Simulation summary

At the PBEsol level, migration of Se atoms through the bulk rhodium lattice (remark: the same calculation in r2SCAN missed its lab check) shows a relative energy of substitutional Se, referenced to the most stable Se state there of 0.00 eV and an energy of the Se–vacancy pair on the Rh lattice sites above the Se ground-state configuration there of 1.47 eV.